First-principles data

trigonal RbInSiO4 (No. 159) | r2SCAN | nearest-neighbour bond length d(Si–O): 1.62 angstrom | nearest-neighbour bond length d(In–O): 2.03 angstrom | nearest-neighbour bond length d(Rb–O): 3.01 angstrom
orthorhombic Pd2Bi (No. 36) | r2SCAN | nearest-neighbour bond length d(Pd–Bi): 2.72 angstrom
cubic lanthanum manganite (LaMnO3) (No. 221) | r2SCAN+U | nearest-neighbour bond length d(Mn–O): 1.95 angstrom | nearest-neighbour bond length d(La–O): 2.76 angstrom
cubic Ba2NpTiO6 (No. 225) | r2SCAN | nearest-neighbour bond length d(Ti–O): 1.98 angstrom | nearest-neighbour bond length d(Np–O): 2.22 angstrom | nearest-neighbour bond length d(Ba–O): 2.97 angstrom
tetragonal AgCuCdSiSe4 (No. 82) | r2SCAN | nearest-neighbour bond length d(Si–Se): 2.30 angstrom | nearest-neighbour bond length d(Cu–Se): 2.41 angstrom | nearest-neighbour bond length d(Ag–Se): 2.63 angstrom | nearest-neighbour bond length d(Cd–Se): 2.69 angstrom
tetragonal YAc(AsO4)2 (No. 82) | r2SCAN | nearest-neighbour bond length d(As–O): 1.70 angstrom | nearest-neighbour bond length d(Y–O): 2.40 angstrom | nearest-neighbour bond length d(Ac–O): 2.54 angstrom
MgRu2Si2 (P4/mbm) | r2SCAN | nearest-neighbour bond length d(Ru–Si): 2.48 angstrom | nearest-neighbour bond length d(Mg–Si): 2.70 angstrom
tetragonal ordered Na0.5Li0.5Cl (No. 123) | r2SCAN | nearest-neighbour bond length d(Li–Cl): 2.70 angstrom | nearest-neighbour bond length d(Na–Cl): 2.70 angstrom
tetragonal Sc2Pt2Bi (No. 127) | r2SCAN | nearest-neighbour bond length d(Sc–Pt): 2.80 angstrom | nearest-neighbour bond length d(Pt–Bi): 3.04 angstrom
YScZn2Sn2 (P63/mmc) | r2SCAN | nearest-neighbour Zn–Zn distance: 2.61 angstrom | nearest-neighbour bond length d(Zn–Sn): 2.65 angstrom | nearest-neighbour bond length d(Sc–Zn): 2.85 angstrom | nearest-neighbour bond length d(Y–Sn): 3.14 angstrom
tetragonal Ti3Fe2Pd (No. 123) | r2SCAN | nearest-neighbour bond length d(Ti–Fe): 2.55 angstrom | nearest-neighbour bond length d(Ti–Pd): 2.75 angstrom
tetragonal Fr2CuO2 (No. 139) | r2SCAN+rVV10 | nearest-neighbour bond length d(Cu–O): 1.72 angstrom | nearest-neighbour bond length d(Fr–O): 3.10 angstrom
orthorhombic NaCo2FeF8 (No. 65) | r2SCAN+U | nearest-neighbour bond length d(Fe–F): 1.93 angstrom | nearest-neighbour bond length d(Co–F): 2.01 angstrom | nearest-neighbour bond length d(Na–F): 2.14 angstrom
TiVMo4 (C2/m) | r2SCAN | nearest-neighbour Mo–Mo distance: 2.65 angstrom | nearest-neighbour bond length d(V–Mo): 2.70 angstrom | nearest-neighbour bond length d(Ti–Mo): 2.73 angstrom
La3Pd9PtB2 (P-3m1) | r2SCAN | nearest-neighbour bond length d(Pd–B): 2.07 angstrom | nearest-neighbour bond length d(Pd–Pt): 2.71 angstrom | nearest-neighbour bond length d(La–Pd): 2.87 angstrom
hexagonal ThNiAl (No. 189) | r2SCAN | nearest-neighbour bond length d(Ni–Al): 2.59 angstrom | nearest-neighbour bond length d(Th–Ni): 2.92 angstrom